Simulation summary

Q: What does r²SCAN+rVV10 give for the reaction Ge2H6(g) → Ge2H5* + H* (dissociative adsorption) at the two atoms of one dimer (bare Si and bare Si) on otherwise chlorine-terminated Si(001)-2×1 surface (computational cell spanning 2.36 nm^2) (remark: not checked against measurements)?
A: The E(pre-reaction complex) − E(surface) − E(gas-phase reactant) is -0.81 eV and the energy change on forming the product from the separated reactants is -2.76 eV.

Task: estimate the r²SCAN+rVV10 result for the reaction O-TaCl4* + ZnEt2 → O-TaEtCl3* + ZnEtCl (ligand swap with a co-reactant; following O-H* + TaCl5 → O-TaCl4* + HCl; the grafted Ta is bonded to one O and one OH of the surface) on α-cristobalite SiO2(101) with 4.9 single silanols per nm² (1.63 nm² cell) (remark: not checked against measurements).
Answer: adsorption energy before reaction, E(adsorbed) − E(separated) -0.71 eV, overall reaction energy, from separated reactants to separated products -0.14 eV, ΔE_rxn from the separated reactants to the separated products, at the most favourable site found -0.33 eV, energy change from separated reactants to products still adsorbed on the surface -1.04 eV and product desorption energy 0.90 eV